Relaxed structures from a DFT study of adsorbed atomic H on the (111) surface of Al (Fm-3m); unreconstructed, with the B step (close-packed, with a triangular microfacet), on the vicinal (332) surface with terraces 13.1 Å wide, one H per 8.5 Å of step

They can include metastable forms, forms that only their symmetry keeps from distorting, and reference structures, such as a clean host or a free molecule. Many lattices were held, and may come from another functional.

A slab (81 Al and 1 H atoms), relaxed in PBEsol with the first 39 atoms held:
82
Lattice="8.522 0 0 0 13.3239 0 0 0 25.1" pbc="T T F"
Al 1.42 8.479 5.483
Al 4.261 8.479 5.483
Al 7.102 8.479 5.483
Al 0 10.901 5.911
Al 2.841 10.901 5.911
Al 5.681 10.901 5.911
Al 1.42 0 6.339
Al 4.261 0 6.339
Al 7.102 0 6.339
Al 0 2.423 6.768
Al 2.841 2.423 6.768
Al 5.681 2.423 6.768
Al 1.42 4.845 7.196
Al 4.261 4.845 7.196
Al 7.102 4.845 7.196
Al 0 7.268 7.624
Al 2.841 7.268 7.624
Al 5.681 7.268 7.624
Al 1.42 9.69 8.052
Al 4.261 9.69 8.052
Al 7.102 9.69 8.052
Al 0 12.113 8.481
Al 2.841 12.113 8.481
Al 5.681 12.113 8.481
Al 1.42 1.211 8.909
Al 4.261 1.211 8.909
Al 7.102 1.211 8.909
Al 0 3.634 9.337
Al 2.841 3.634 9.337
Al 5.681 3.634 9.337
Al 1.42 6.056 9.765
Al 4.261 6.056 9.765
Al 7.102 6.056 9.765
Al 0 8.479 10.194
Al 2.841 8.479 10.194
Al 5.681 8.479 10.194
Al 1.42 10.901 10.622
Al 4.261 10.901 10.622
Al 7.102 10.901 10.622
Al 5.681 0.005 11.05
Al 0.009 13.314 11.052
Al 2.831 13.314 11.052
Al 1.42 2.444 11.443
Al 4.261 2.432 11.446
Al 7.102 2.432 11.446
Al 0 4.871 11.916
Al 2.84 4.871 11.916
Al 5.681 4.861 11.917
Al 1.42 7.271 12.34
Al 4.262 7.273 12.339
Al 7.1 7.273 12.339
Al 2.848 9.688 12.75
Al 8.515 9.688 12.75
Al 5.681 9.687 12.758
Al 4.265 12.104 13.174
Al 7.098 12.104 13.174
Al 1.42 12.096 13.263
Al 0.005 1.204 13.591
Al 2.835 1.204 13.591
Al 5.681 1.196 13.598
Al 1.42 3.622 13.999
Al 4.257 3.621 13.999
Al 7.105 3.621 13.999
Al -0.001 6.108 14.561
Al 2.841 6.108 14.561
Al 5.681 6.109 14.566
Al 1.42 8.504 14.923
Al 4.26 8.498 14.943
Al 7.103 8.498 14.943
Al 2.85 10.867 15.388
Al 5.681 10.878 15.353
Al 8.513 10.867 15.388
Al 1.42 13.274 15.816
Al 4.264 13.276 15.758
Al 7.098 13.276 15.758
Al 0 2.31 16.165
Al 2.84 2.31 16.165
Al 5.681 2.312 16.176
Al 1.42 4.684 16.544
Al 4.258 4.684 16.548
Al 7.105 4.684 16.548
H 1.42 11.526 16.582

A slab (81 Al and 1 H atoms), relaxed in PBEsol with the first 39 atoms held:
82
Lattice="8.522 0 0 0 13.3239 0 0 0 25.1" pbc="T T F"
Al 1.42 8.479 5.483
Al 4.261 8.479 5.483
Al 7.102 8.479 5.483
Al 0 10.901 5.911
Al 2.841 10.901 5.911
Al 5.681 10.901 5.911
Al 1.42 0 6.339
Al 4.261 0 6.339
Al 7.102 0 6.339
Al 0 2.423 6.768
Al 2.841 2.423 6.768
Al 5.681 2.423 6.768
Al 1.42 4.845 7.196
Al 4.261 4.845 7.196
Al 7.102 4.845 7.196
Al 0 7.268 7.624
Al 2.841 7.268 7.624
Al 5.681 7.268 7.624
Al 1.42 9.69 8.052
Al 4.261 9.69 8.052
Al 7.102 9.69 8.052
Al 0 12.113 8.481
Al 2.841 12.113 8.481
Al 5.681 12.113 8.481
Al 1.42 1.211 8.909
Al 4.261 1.211 8.909
Al 7.102 1.211 8.909
Al 0 3.634 9.337
Al 2.841 3.634 9.337
Al 5.681 3.634 9.337
Al 1.42 6.056 9.765
Al 4.261 6.056 9.765
Al 7.102 6.056 9.765
Al 0 8.479 10.194
Al 2.841 8.479 10.194
Al 5.681 8.479 10.194
Al 1.42 10.901 10.622
Al 4.261 10.901 10.622
Al 7.102 10.901 10.622
Al 0 -0.001 11.046
Al 2.841 -0.001 11.046
Al 5.681 -0.001 11.035
Al 4.261 2.431 11.438
Al 7.101 2.431 11.438
Al 1.42 2.444 11.46
Al 0.008 4.86 11.926
Al 2.833 4.86 11.926
Al 5.681 4.868 11.919
Al 1.42 7.277 12.334
Al 4.26 7.27 12.342
Al 7.103 7.27 12.342
Al 0.002 9.685 12.757
Al 2.838 9.685 12.757
Al 5.681 9.683 12.76
Al 1.42 12.103 13.185
Al 4.261 12.101 13.181
Al 7.102 12.101 13.181
Al 2.847 1.19 13.589
Al 5.681 1.184 13.591
Al 8.516 1.19 13.589
Al 4.268 3.607 13.983
Al 7.094 3.607 13.983
Al 1.42 3.596 14.078
Al 0.003 6.111 14.549
Al 2.838 6.111 14.549
Al 5.681 6.109 14.567
Al 4.259 8.502 14.938
Al 7.104 8.502 14.938
Al 1.42 8.502 14.951
Al 2.842 10.877 15.355
Al 5.681 10.875 15.352
Al 8.521 10.877 15.355
Al 1.42 13.28 15.762
Al 4.261 13.269 15.77
Al 7.101 13.269 15.77
Al 2.85 2.303 16.202
Al 5.681 2.309 16.156
Al 8.513 2.303 16.202
Al 4.263 4.683 16.528
Al 7.1 4.683 16.528
Al 1.42 4.71 16.6
H 1.42 2.943 17.366

A slab (81 Al and 1 H atoms), relaxed in PBEsol with the first 39 atoms held:
82
Lattice="8.522 0 0 0 13.3239 0 0 0 25.1" pbc="T T F"
Al 1.42 8.479 5.483
Al 4.261 8.479 5.483
Al 7.102 8.479 5.483
Al 0 10.901 5.911
Al 2.841 10.901 5.911
Al 5.681 10.901 5.911
Al 1.42 0 6.339
Al 4.261 0 6.339
Al 7.102 0 6.339
Al 0 2.423 6.768
Al 2.841 2.423 6.768
Al 5.681 2.423 6.768
Al 1.42 4.845 7.196
Al 4.261 4.845 7.196
Al 7.102 4.845 7.196
Al 0 7.268 7.624
Al 2.841 7.268 7.624
Al 5.681 7.268 7.624
Al 1.42 9.69 8.052
Al 4.261 9.69 8.052
Al 7.102 9.69 8.052
Al 0 12.113 8.481
Al 2.841 12.113 8.481
Al 5.681 12.113 8.481
Al 1.42 1.211 8.909
Al 4.261 1.211 8.909
Al 7.102 1.211 8.909
Al 0 3.634 9.337
Al 2.841 3.634 9.337
Al 5.681 3.634 9.337
Al 1.42 6.056 9.765
Al 4.261 6.056 9.765
Al 7.102 6.056 9.765
Al 0 8.479 10.194
Al 2.841 8.479 10.194
Al 5.681 8.479 10.194
Al 1.42 10.901 10.622
Al 4.261 10.901 10.622
Al 7.102 10.901 10.622
Al 0.001 0.007 11.046
Al 2.841 0.005 11.038
Al 5.68 0.007 11.046
Al 1.418 2.436 11.459
Al 4.263 2.436 11.459
Al 7.102 2.437 11.457
Al 2.841 4.866 11.918
Al 5.686 4.868 11.916
Al 8.517 4.868 11.916
Al 1.417 7.267 12.349
Al 4.264 7.267 12.349
Al 7.102 7.266 12.347
Al 0.002 9.686 12.76
Al 2.841 9.686 12.758
Al 5.679 9.686 12.76
Al 1.425 12.106 13.181
Al 4.256 12.106 13.181
Al 7.102 12.106 13.182
Al 2.841 1.193 13.602
Al 5.684 1.189 13.604
Al 8.519 1.189 13.604
Al 1.415 3.616 14.001
Al 4.266 3.616 14.001
Al 7.102 3.621 14.038
Al 2.841 6.083 14.541
Al 0.001 6.111 14.591
Al 5.68 6.111 14.591
Al 1.424 8.495 14.947
Al 4.257 8.495 14.947
Al 7.102 8.504 14.952
Al 0.004 10.875 15.356
Al 2.841 10.876 15.359
Al 5.677 10.875 15.356
Al 1.419 13.278 15.768
Al 4.263 13.278 15.768
Al 7.102 13.268 15.774
Al 2.841 2.316 16.143
Al 0.002 2.305 16.202
Al 5.679 2.305 16.202
Al 1.412 4.694 16.587
Al 4.27 4.694 16.587
Al 7.102 4.68 16.582
H 2.841 5.173 17.625

A slab (81 Al and 1 H atoms), relaxed in PBEsol with the first 39 atoms held:
82
Lattice="8.522 0 0 0 13.3239 0 0 0 25.1" pbc="T T F"
Al 1.42 8.479 5.483
Al 4.261 8.479 5.483
Al 7.102 8.479 5.483
Al 0 10.901 5.911
Al 2.841 10.901 5.911
Al 5.681 10.901 5.911
Al 1.42 0 6.339
Al 4.261 0 6.339
Al 7.102 0 6.339
Al 0 2.423 6.768
Al 2.841 2.423 6.768
Al 5.681 2.423 6.768
Al 1.42 4.845 7.196
Al 4.261 4.845 7.196
Al 7.102 4.845 7.196
Al 0 7.268 7.624
Al 2.841 7.268 7.624
Al 5.681 7.268 7.624
Al 1.42 9.69 8.052
Al 4.261 9.69 8.052
Al 7.102 9.69 8.052
Al 0 12.113 8.481
Al 2.841 12.113 8.481
Al 5.681 12.113 8.481
Al 1.42 1.211 8.909
Al 4.261 1.211 8.909
Al 7.102 1.211 8.909
Al 0 3.634 9.337
Al 2.841 3.634 9.337
Al 5.681 3.634 9.337
Al 1.42 6.056 9.765
Al 4.261 6.056 9.765
Al 7.102 6.056 9.765
Al 0 8.479 10.194
Al 2.841 8.479 10.194
Al 5.681 8.479 10.194
Al 1.42 10.901 10.622
Al 4.261 10.901 10.622
Al 7.102 10.901 10.622
Al 2.838 13.318 11.044
Al 5.684 13.318 11.044
Al 0 13.316 11.059
Al 1.417 2.432 11.45
Al 4.261 2.434 11.438
Al 7.105 2.432 11.45
Al 0 4.858 11.92
Al 2.841 4.866 11.916
Al 5.681 4.866 11.916
Al 1.421 7.263 12.337
Al 4.261 7.274 12.344
Al 7.101 7.263 12.337
Al 0 9.67 12.744
Al 2.839 9.687 12.762
Al 5.683 9.687 12.762
Al 1.412 12.101 13.217
Al 4.261 12.11 13.197
Al 7.11 12.101 13.217
Al 0 1.167 13.619
Al 2.853 1.2 13.583
Al 5.669 1.2 13.583
Al 1.423 3.605 14.002
Al 4.261 3.628 13.994
Al 7.099 3.605 14.002
Al 0 6.095 14.562
Al 2.843 6.096 14.554
Al 5.679 6.096 14.554
Al 1.425 8.479 14.933
Al 4.261 8.497 14.933
Al 7.097 8.479 14.933
Al 0 10.82 15.338
Al 2.842 10.875 15.354
Al 5.68 10.875 15.354
Al 1.468 13.296 15.77
Al 4.261 13.281 15.776
Al 7.054 13.296 15.77
Al 0 2.315 16.16
Al 2.851 2.327 16.167
Al 5.671 2.327 16.167
Al 1.417 4.685 16.546
Al 4.261 4.702 16.547
Al 7.105 4.685 16.546
H 0 12.328 16.545

A slab (81 Al and 1 H atoms), relaxed in PBEsol with the first 39 atoms held:
82
Lattice="8.522 0 0 0 13.3239 0 0 0 25.1" pbc="T T F"
Al 1.42 8.479 5.483
Al 4.261 8.479 5.483
Al 7.102 8.479 5.483
Al 0 10.901 5.911
Al 2.841 10.901 5.911
Al 5.681 10.901 5.911
Al 1.42 0 6.339
Al 4.261 0 6.339
Al 7.102 0 6.339
Al 0 2.423 6.768
Al 2.841 2.423 6.768
Al 5.681 2.423 6.768
Al 1.42 4.845 7.196
Al 4.261 4.845 7.196
Al 7.102 4.845 7.196
Al 0 7.268 7.624
Al 2.841 7.268 7.624
Al 5.681 7.268 7.624
Al 1.42 9.69 8.052
Al 4.261 9.69 8.052
Al 7.102 9.69 8.052
Al 0 12.113 8.481
Al 2.841 12.113 8.481
Al 5.681 12.113 8.481
Al 1.42 1.211 8.909
Al 4.261 1.211 8.909
Al 7.102 1.211 8.909
Al 0 3.634 9.337
Al 2.841 3.634 9.337
Al 5.681 3.634 9.337
Al 1.42 6.056 9.765
Al 4.261 6.056 9.765
Al 7.102 6.056 9.765
Al 0 8.479 10.194
Al 2.841 8.479 10.194
Al 5.681 8.479 10.194
Al 1.42 10.901 10.622
Al 4.261 10.901 10.622
Al 7.102 10.901 10.622
Al 0 0 11.044
Al 2.842 0.001 11.039
Al 5.68 0.001 11.039
Al 1.423 2.43 11.441
Al 4.261 2.441 11.445
Al 7.099 2.43 11.441
Al 0 4.856 11.899
Al 2.836 4.872 11.92
Al 5.686 4.872 11.92
Al 4.261 7.273 12.342
Al 1.412 7.271 12.365
Al 7.11 7.271 12.365
Al 2.85 9.695 12.742
Al 5.672 9.695 12.742
Al 0 9.666 12.781
Al 1.424 12.096 13.183
Al 4.261 12.111 13.176
Al 7.098 12.096 13.183
Al 0 1.179 13.591
Al 2.842 1.182 13.589
Al 5.68 1.182 13.589
Al 1.423 3.588 13.985
Al 4.261 3.606 13.994
Al 7.099 3.588 13.985
Al 0 6.04 14.535
Al 2.841 6.105 14.562
Al 5.681 6.105 14.562
Al 1.467 8.523 14.932
Al 4.261 8.507 14.933
Al 7.055 8.523 14.932
Al 0 10.877 15.341
Al 2.849 10.886 15.348
Al 5.672 10.886 15.348
H 0 7.623 15.703
Al 1.42 13.261 15.77
Al 4.261 13.271 15.762
Al 7.102 13.261 15.77
Al 0 2.282 16.162
Al 2.842 2.298 16.156
Al 5.68 2.298 16.156
Al 1.421 4.651 16.534
Al 4.261 4.662 16.536
Al 7.101 4.651 16.534

A slab (81 Al and 1 H atoms), relaxed in PBEsol with the first 39 atoms held:
82
Lattice="8.522 0 0 0 13.3239 0 0 0 25.1" pbc="T T F"
Al 1.42 8.479 5.483
Al 4.261 8.479 5.483
Al 7.102 8.479 5.483
Al 0 10.901 5.911
Al 2.841 10.901 5.911
Al 5.681 10.901 5.911
Al 1.42 0 6.339
Al 4.261 0 6.339
Al 7.102 0 6.339
Al 0 2.423 6.768
Al 2.841 2.423 6.768
Al 5.681 2.423 6.768
Al 1.42 4.845 7.196
Al 4.261 4.845 7.196
Al 7.102 4.845 7.196
Al 0 7.268 7.624
Al 2.841 7.268 7.624
Al 5.681 7.268 7.624
Al 1.42 9.69 8.052
Al 4.261 9.69 8.052
Al 7.102 9.69 8.052
Al 0 12.113 8.481
Al 2.841 12.113 8.481
Al 5.681 12.113 8.481
Al 1.42 1.211 8.909
Al 4.261 1.211 8.909
Al 7.102 1.211 8.909
Al 0 3.634 9.337
Al 2.841 3.634 9.337
Al 5.681 3.634 9.337
Al 1.42 6.056 9.765
Al 4.261 6.056 9.765
Al 7.102 6.056 9.765
Al 0 8.479 10.194
Al 2.841 8.479 10.194
Al 5.681 8.479 10.194
Al 1.42 10.901 10.622
Al 4.261 10.901 10.622
Al 7.102 10.901 10.622
Al 2.842 13.323 11.045
Al 5.681 13.315 11.043
Al 8.521 13.323 11.045
Al 1.42 2.427 11.448
Al 4.257 2.431 11.441
Al 7.106 2.431 11.441
Al 0.002 4.86 11.899
Al 2.838 4.86 11.899
Al 5.681 4.861 11.901
Al 4.267 7.265 12.319
Al 7.095 7.265 12.319
Al 1.42 7.276 12.389
Al 0.005 9.683 12.759
Al 2.835 9.683 12.759
Al 5.681 9.688 12.753
Al 1.42 12.088 13.188
Al 4.258 12.101 13.184
Al 7.105 12.101 13.184
Al 0.004 1.183 13.593
Al 2.836 1.183 13.593
Al 5.681 1.183 13.592
Al 1.42 3.634 14.01
Al 4.264 3.598 13.977
Al 7.099 3.598 13.977
Al 2.871 6.081 14.515
Al 5.681 6.081 14.527
Al 8.492 6.081 14.515
Al 4.273 8.489 14.916
Al 7.09 8.489 14.916
Al 1.42 8.447 15.043
Al 0.002 10.854 15.356
Al 2.839 10.854 15.356
Al 5.681 10.875 15.354
Al 1.42 13.257 15.766
Al 4.253 13.272 15.768
Al 7.11 13.272 15.768
H 1.42 6.868 16.036
Al 0.015 2.314 16.16
Al 2.826 2.314 16.16
Al 5.681 2.301 16.162
Al 4.262 4.673 16.515
Al 7.1 4.673 16.515
Al 1.42 4.775 16.547

A slab (81 Al and 1 H atoms), relaxed in PBEsol with the first 39 atoms held:
82
Lattice="8.522 0 0 0 13.3239 0 0 0 25.1" pbc="T T F"
Al 1.42 8.479 5.483
Al 4.261 8.479 5.483
Al 7.102 8.479 5.483
Al 0 10.901 5.911
Al 2.841 10.901 5.911
Al 5.681 10.901 5.911
Al 1.42 0 6.339
Al 4.261 0 6.339
Al 7.102 0 6.339
Al 0 2.423 6.768
Al 2.841 2.423 6.768
Al 5.681 2.423 6.768
Al 1.42 4.845 7.196
Al 4.261 4.845 7.196
Al 7.102 4.845 7.196
Al 0 7.268 7.624
Al 2.841 7.268 7.624
Al 5.681 7.268 7.624
Al 1.42 9.69 8.052
Al 4.261 9.69 8.052
Al 7.102 9.69 8.052
Al 0 12.113 8.481
Al 2.841 12.113 8.481
Al 5.681 12.113 8.481
Al 1.42 1.211 8.909
Al 4.261 1.211 8.909
Al 7.102 1.211 8.909
Al 0 3.634 9.337
Al 2.841 3.634 9.337
Al 5.681 3.634 9.337
Al 1.42 6.056 9.765
Al 4.261 6.056 9.765
Al 7.102 6.056 9.765
Al 0 8.479 10.194
Al 2.841 8.479 10.194
Al 5.681 8.479 10.194
Al 1.42 10.901 10.622
Al 4.261 10.901 10.622
Al 7.102 10.901 10.622
Al 2.84 0.004 11.043
Al 5.682 0.004 11.043
Al 0 13.322 11.043
Al 1.419 2.444 11.452
Al 4.261 2.434 11.453
Al 7.103 2.444 11.452
Al 0 4.874 11.945
Al 2.838 4.861 11.909
Al 5.684 4.861 11.909
Al 1.412 7.269 12.346
Al 4.261 7.271 12.336
Al 7.11 7.269 12.346
Al 0 9.681 12.764
Al 2.842 9.685 12.761
Al 5.68 9.685 12.761
Al 1.42 12.098 13.183
Al 4.261 12.106 13.182
Al 7.102 12.098 13.183
Al 0 1.181 13.589
Al 2.838 1.186 13.597
Al 5.684 1.186 13.597
Al 1.412 3.617 14.028
Al 4.261 3.612 14.008
Al 7.11 3.617 14.028
Al 2.854 6.118 14.52
Al 5.668 6.118 14.52
Al 0 6.099 14.671
Al 1.423 8.502 14.951
Al 4.261 8.506 14.953
Al 7.099 8.502 14.951
Al 0 10.872 15.357
Al 2.841 10.873 15.356
Al 5.681 10.873 15.356
Al 1.422 13.267 15.775
Al 4.261 13.268 15.771
Al 7.1 13.267 15.775
Al 0 2.296 16.163
Al 2.851 2.305 16.163
Al 5.671 2.305 16.163
Al 4.261 4.709 16.539
Al 1.497 4.714 16.553
Al 7.025 4.714 16.553
H 0 3.778 17.37

A slab (81 Al and 1 H atoms), relaxed in PBEsol with the first 39 atoms held:
82
Lattice="8.522 0 0 0 13.3239 0 0 0 25.1" pbc="T T F"
Al 1.42 8.479 5.483
Al 4.261 8.479 5.483
Al 7.102 8.479 5.483
Al 0 10.901 5.911
Al 2.841 10.901 5.911
Al 5.681 10.901 5.911
Al 1.42 0 6.339
Al 4.261 0 6.339
Al 7.102 0 6.339
Al 0 2.423 6.768
Al 2.841 2.423 6.768
Al 5.681 2.423 6.768
Al 1.42 4.845 7.196
Al 4.261 4.845 7.196
Al 7.102 4.845 7.196
Al 0 7.268 7.624
Al 2.841 7.268 7.624
Al 5.681 7.268 7.624
Al 1.42 9.69 8.052
Al 4.261 9.69 8.052
Al 7.102 9.69 8.052
Al 0 12.113 8.481
Al 2.841 12.113 8.481
Al 5.681 12.113 8.481
Al 1.42 1.211 8.909
Al 4.261 1.211 8.909
Al 7.102 1.211 8.909
Al 0 3.634 9.337
Al 2.841 3.634 9.337
Al 5.681 3.634 9.337
Al 1.42 6.056 9.765
Al 4.261 6.056 9.765
Al 7.102 6.056 9.765
Al 0 8.479 10.194
Al 2.841 8.479 10.194
Al 5.681 8.479 10.194
Al 1.42 10.901 10.622
Al 4.261 10.901 10.622
Al 7.102 10.901 10.622
Al 0 -0.001 11.034
Al 2.84 0.004 11.041
Al 5.682 0.004 11.041
Al 4.261 2.432 11.45
Al 1.422 2.43 11.45
Al 7.1 2.43 11.45
Al 0 4.863 11.91
Al 2.844 4.867 11.91
Al 5.678 4.867 11.91
Al 1.424 7.267 12.342
Al 4.261 7.267 12.341
Al 7.098 7.267 12.342
Al 0 9.684 12.755
Al 2.839 9.685 12.757
Al 5.683 9.685 12.757
Al 1.416 12.101 13.178
Al 4.261 12.101 13.179
Al 7.106 12.101 13.178
Al 0 1.187 13.589
Al 2.843 1.183 13.592
Al 5.679 1.183 13.592
Al 1.426 3.611 13.983
Al 4.261 3.618 14.017
Al 7.096 3.611 13.983
Al 0 6.078 14.516
Al 2.84 6.11 14.569
Al 5.682 6.11 14.569
Al 1.416 8.492 14.939
Al 4.261 8.5 14.941
Al 7.106 8.492 14.939
Al 0 10.875 15.355
Al 2.837 10.873 15.352
Al 5.685 10.873 15.352
Al 1.421 13.279 15.759
Al 4.261 13.269 15.766
Al 7.101 13.279 15.759
Al 0 2.321 16.127
Al 2.839 2.308 16.181
Al 5.682 2.308 16.181
Al 1.427 4.7 16.56
Al 4.261 4.683 16.556
Al 7.095 4.7 16.56
H 0 5.196 17.59

A slab (81 Al and 1 H atoms), relaxed in PBEsol with the first 39 atoms held:
82
Lattice="8.522 0 0 0 13.3239 0 0 0 25.1" pbc="T T F"
Al 1.42 8.479 5.483
Al 4.261 8.479 5.483
Al 7.102 8.479 5.483
Al 0 10.901 5.911
Al 2.841 10.901 5.911
Al 5.681 10.901 5.911
Al 1.42 0 6.339
Al 4.261 0 6.339
Al 7.102 0 6.339
Al 0 2.423 6.768
Al 2.841 2.423 6.768
Al 5.681 2.423 6.768
Al 1.42 4.845 7.196
Al 4.261 4.845 7.196
Al 7.102 4.845 7.196
Al 0 7.268 7.624
Al 2.841 7.268 7.624
Al 5.681 7.268 7.624
Al 1.42 9.69 8.052
Al 4.261 9.69 8.052
Al 7.102 9.69 8.052
Al 0 12.113 8.481
Al 2.841 12.113 8.481
Al 5.681 12.113 8.481
Al 1.42 1.211 8.909
Al 4.261 1.211 8.909
Al 7.102 1.211 8.909
Al 0 3.634 9.337
Al 2.841 3.634 9.337
Al 5.681 3.634 9.337
Al 1.42 6.056 9.765
Al 4.261 6.056 9.765
Al 7.102 6.056 9.765
Al 0 8.479 10.194
Al 2.841 8.479 10.194
Al 5.681 8.479 10.194
Al 1.42 10.901 10.622
Al 4.261 10.901 10.622
Al 7.102 10.901 10.622
Al 0.005 0.003 11.042
Al 2.836 0.003 11.042
Al 5.681 0.005 11.03
Al 1.42 2.43 11.442
Al 4.259 2.437 11.438
Al 7.104 2.437 11.438
Al 2.844 4.86 11.908
Al 5.681 4.878 11.917
Al 8.519 4.86 11.908
Al 1.42 7.253 12.32
Al 4.26 7.274 12.342
Al 7.103 7.274 12.342
Al 0.009 9.691 12.777
Al 2.831 9.691 12.777
Al 5.681 9.693 12.766
Al 1.42 12.091 13.195
Al 4.271 12.119 13.162
Al 7.092 12.119 13.162
Al 0.001 1.183 13.587
Al 2.84 1.183 13.587
Al 5.681 1.203 13.579
Al 1.42 3.604 13.983
Al 4.261 3.609 13.987
Al 7.102 3.609 13.987
Al 2.845 6.084 14.541
Al 8.518 6.084 14.541
Al 5.681 6.108 14.555
Al 1.42 8.436 14.9
Al 4.264 8.501 14.937
Al 7.098 8.501 14.937
Al 2.894 10.914 15.334
Al 5.681 10.887 15.346
Al 8.468 10.914 15.334
Al 1.42 13.274 15.758
Al 4.269 13.291 15.756
Al 7.093 13.291 15.756
H 1.42 9.928 16.089
Al -0.001 2.307 16.157
Al 2.841 2.307 16.157
Al 5.681 2.32 16.153
Al 1.42 4.675 16.527
Al 4.259 4.682 16.529
Al 7.103 4.682 16.529

A slab (81 Al and 1 H atoms), relaxed in PBEsol with the first 39 atoms held:
82
Lattice="8.522 0 0 0 13.3239 0 0 0 25.1" pbc="T T F"
Al 1.42 8.479 5.483
Al 4.261 8.479 5.483
Al 7.102 8.479 5.483
Al 0 10.901 5.911
Al 2.841 10.901 5.911
Al 5.681 10.901 5.911
Al 1.42 0 6.339
Al 4.261 0 6.339
Al 7.102 0 6.339
Al 0 2.423 6.768
Al 2.841 2.423 6.768
Al 5.681 2.423 6.768
Al 1.42 4.845 7.196
Al 4.261 4.845 7.196
Al 7.102 4.845 7.196
Al 0 7.268 7.624
Al 2.841 7.268 7.624
Al 5.681 7.268 7.624
Al 1.42 9.69 8.052
Al 4.261 9.69 8.052
Al 7.102 9.69 8.052
Al 0 12.113 8.481
Al 2.841 12.113 8.481
Al 5.681 12.113 8.481
Al 1.42 1.211 8.909
Al 4.261 1.211 8.909
Al 7.102 1.211 8.909
Al 0 3.634 9.337
Al 2.841 3.634 9.337
Al 5.681 3.634 9.337
Al 1.42 6.056 9.765
Al 4.261 6.056 9.765
Al 7.102 6.056 9.765
Al 0 8.479 10.194
Al 2.841 8.479 10.194
Al 5.681 8.479 10.194
Al 1.42 10.901 10.622
Al 4.261 10.901 10.622
Al 7.102 10.901 10.622
Al 0 0 11.03
Al 2.841 13.314 11.045
Al 5.681 13.314 11.045
Al 1.42 2.433 11.436
Al 4.261 2.423 11.435
Al 7.102 2.433 11.436
Al 0 4.864 11.903
Al 2.839 4.863 11.909
Al 5.683 4.863 11.909
Al 1.419 7.268 12.327
Al 4.261 7.266 12.323
Al 7.103 7.268 12.327
Al 2.85 9.68 12.74
Al 5.672 9.68 12.74
Al 0 9.707 12.771
Al 1.4 12.089 13.198
Al 4.261 12.103 13.172
Al 7.122 12.089 13.198
Al 0 1.191 13.572
Al 2.841 1.178 13.582
Al 5.681 1.178 13.582
Al 1.419 3.607 13.98
Al 4.261 3.601 13.983
Al 7.103 3.607 13.98
Al 0 6.09 14.529
Al 2.842 6.092 14.536
Al 5.679 6.092 14.536
Al 1.441 8.484 14.896
Al 4.261 8.481 14.928
Al 7.081 8.484 14.896
Al 2.858 10.868 15.321
Al 5.664 10.868 15.321
Al 0 10.822 15.629
Al 1.425 13.289 15.735
Al 7.097 13.289 15.735
Al 4.261 13.281 15.751
Al 0 2.318 16.147
Al 2.84 2.312 16.151
Al 5.682 2.312 16.151
Al 1.419 4.685 16.519
Al 4.261 4.681 16.517
Al 7.103 4.685 16.519
H 0 10.566 17.236

A slab (81 Al and 1 H atoms), relaxed in PBEsol with the first 39 atoms held:
82
Lattice="8.522 0 0 0 13.3239 0 0 0 25.1" pbc="T T F"
Al 1.42 8.479 5.483
Al 4.261 8.479 5.483
Al 7.102 8.479 5.483
Al 0 10.901 5.911
Al 2.841 10.901 5.911
Al 5.681 10.901 5.911
Al 1.42 0 6.339
Al 4.261 0 6.339
Al 7.102 0 6.339
Al 0 2.423 6.768
Al 2.841 2.423 6.768
Al 5.681 2.423 6.768
Al 1.42 4.845 7.196
Al 4.261 4.845 7.196
Al 7.102 4.845 7.196
Al 0 7.268 7.624
Al 2.841 7.268 7.624
Al 5.681 7.268 7.624
Al 1.42 9.69 8.052
Al 4.261 9.69 8.052
Al 7.102 9.69 8.052
Al 0 12.113 8.481
Al 2.841 12.113 8.481
Al 5.681 12.113 8.481
Al 1.42 1.211 8.909
Al 4.261 1.211 8.909
Al 7.102 1.211 8.909
Al 0 3.634 9.337
Al 2.841 3.634 9.337
Al 5.681 3.634 9.337
Al 1.42 6.056 9.765
Al 4.261 6.056 9.765
Al 7.102 6.056 9.765
Al 0 8.479 10.194
Al 2.841 8.479 10.194
Al 5.681 8.479 10.194
Al 1.42 10.901 10.622
Al 4.261 10.901 10.622
Al 7.102 10.901 10.622
Al 0.002 13.32 11.041
Al 2.839 13.32 11.041
Al 5.681 13.32 11.043
Al 4.251 2.421 11.433
Al 7.112 2.421 11.433
Al 1.42 2.426 11.457
Al 0.008 4.872 11.905
Al 2.832 4.872 11.905
Al 5.681 4.866 11.893
Al 4.256 7.268 12.331
Al 7.107 7.268 12.331
Al 1.42 7.263 12.353
Al 0.001 9.677 12.753
Al 2.84 9.677 12.753
Al 5.681 9.678 12.753
Al 1.42 12.084 13.181
Al 4.256 12.085 13.179
Al 7.107 12.085 13.179
Al 0.011 1.17 13.589
Al 2.83 1.17 13.589
Al 5.681 1.167 13.569
Al 4.264 3.585 13.944
Al 7.099 3.585 13.944
Al 1.42 3.614 13.995
Al 5.681 6.096 14.499
Al 0.001 6.08 14.581
Al 2.84 6.08 14.581
Al 1.42 8.481 14.936
Al 4.262 8.491 14.927
Al 7.1 8.491 14.927
Al 5.681 10.867 15.347
Al 0.005 10.863 15.358
Al 2.836 10.863 15.358
Al 1.42 13.275 15.768
Al 4.252 13.255 15.759
Al 7.111 13.255 15.759
Al 5.681 2.267 16.112
Al 0.002 2.325 16.156
Al 2.839 2.325 16.156
Al 4.307 4.636 16.457
Al 7.056 4.636 16.457
Al 1.42 4.71 16.647
H 1.42 5.357 18.123
